Computed values

| crystal | symmetry | method | absorption of a small sphere in water (400 to 700 nm) [μm²/μm³] | absorption of a small sphere in water (700 to 1350 nm) [μm²/μm³] |
|---|---|---|---|---|
| Ir3RhSc4 | #139 | r2SCAN | 24 | 3.9 |